PdS2 [Pnnm] | DFT-r2SCAN | net magnetic moment μ 0.00 μB per atom
Mg2AlO2(PO4) [No. 12] | DFT-r2SCAN | net magnetic moment μ 0.00 μB per atom
La3Ni4I [No. 187] | r2SCAN+rVV10 (remark: the magnetic order is undecided) | net magnetic moment μ 0.00 μB per atom
KY2CuTe4 [R3m] | r2SCAN+rVV10 | net magnetic moment μ 0.00 μB per atom
CaIr3P2 [No. 74] | DFT-r2SCAN | net magnetic moment μ 0.00 μB per atom
BaPt2 [No. 191] | DFT-PBE | net magnetic moment μ 0.00 μB per atom
MgZr2N3 [Immm] | DFT-r2SCAN | net magnetic moment μ 0.00 μB per atom
NdRh2P2 [No. 129] | DFT-r2SCAN (remark: 4f moments left out) | net magnetic moment μ 0.00 μB per atom
ordered Hg0.5Zn0.5PoO3 [No. 146] | r2SCAN+D4 | net magnetic moment μ 0.00 μB per atom
ordered Zr0.75Ti0.25As [No. 221] | r2SCAN+rVV10 | net magnetic moment μ 0.00 μB per atom
spinel Y2MgTe4 | DFT-r2SCAN | net magnetic moment μ 0.00 μB per atom
LiRuGa2 [No. 225] | DFT-r2SCAN | net magnetic moment μ 0.00 μB per atom
KLa2H2S2 [No. 166] | DFT-r2SCAN | net magnetic moment μ 0.00 μB per atom
Ti2Cd [No. 139] | DFT-PBE | net magnetic moment μ 0.00 μB per atom
Y2Mg2Nb3B12 [No. 160] | DFT-r2SCAN | net magnetic moment μ 0.00 μB per atom
KAlTe2 [No. 140] | r2SCAN+rVV10 | net magnetic moment μ 0.00 μB per atom
Ac2PoO2 [No. 139] | r2SCAN+rVV10 | net magnetic moment μ 0.00 μB per atom
Pt2BeB2 [No. 139] | DFT-PBE | net magnetic moment μ 0.00 μB per atom
Ac2O2Te [No. 139] | DFT-r2SCAN | net magnetic moment μ 0.00 μB per atom
Cs2PtF6 [Fm-3m] | PBE0 | net magnetic moment μ 0.00 μB per atom
hexagonal lanthanum(III) bromide | r2SCAN+rVV10 | net magnetic moment μ 0.00 μB per atom
KNdTi2O6 [P2/m] | DFT-r2SCAN (remark: 4f moments left out) | net magnetic moment μ 0.00 μB per atom
La3Pt3In3H2 [No. 189] | DFT-r2SCAN | net magnetic moment μ 0.00 μB per atom
TiPtIn [F-43m] | r2SCAN+rVV10 | net magnetic moment μ 0.33 μB per atom